Computed values

| Formula | Method | Remark | Activation enthalpy at 298 K (from separated reactants, singlet path) [kJ/mol] |
|---|---|---|---|
| homogeneous gas-phase protolytic reaction between Al(CH₃)₂Cl and HBr producing Al(CH₃)₂Br and HCl | ωB97M-V//ωB97X-D3(BJ) | this method missed its lab check on activation energies; the saddle lies below the separated products | -10.6 |
| the gas-phase protolysis Hf(OH)2I2 + H2O → Hf(OH)3I + HI | PBE0-D3(BJ)//ωB97X-D3(BJ) | the same calculation in ωB97M-V missed its lab check on activation energies; the saddle lies below the separated products | 20.4 |
| the gas-phase oxidative addition RhH(PF3)3 + Si2H6 → RhH(SiH3)2(PF3)3 | PW6B95-D3(BJ)//ωB97X-D3(BJ) | the same calculation in ωB97M-V missed its lab check on activation energies | -6.5 |
| gas-phase silylation Pt(MeCp)(CH3)3 + SiHCl3 → Pt(SiCl3)(MeCp)(CH3)2 + CH4 | PW6B95-D3(BJ)//ωB97X-D3(BJ) | not checked against measurements; part of the path wasn't followed, so the barrier may be higher | 122.0 |
| the gas-phase protolysis NbHF4 + H2 → NbH2F3 + HF | PW6B95-D3(BJ)//ωB97X-D3(BJ) | the same calculation in ωB97M-V missed its lab check on activation energies; the saddle lies below the separated products | 148.1 |
| the gas-phase protolysis B(CH3)2(NH2) + NH3 → B(CH3)(NH2)2 + CH4 | PW6B95-D3(BJ)//ωB97X-D3(BJ) | the same calculation in ωB97M-V missed its lab check on activation energies | 168.1 |
| homogeneous gas-phase protolytic reaction between Ru(OH)₂Cl₂ and H₂O producing Ru(OH)₃Cl and HCl | ωB97M-V//ωB97X-D3(BJ) | this method missed its lab check on activation energies; the saddle lies below the separated products | -12.6 |
| gas-phase insertion WH2Cp2 + GeH2 → WH(GeH3)Cp2 | r2SCAN-D4//ωB97X-D3(BJ) | the same calculation in ωB97M-V missed its lab check on activation energies | -64.0 |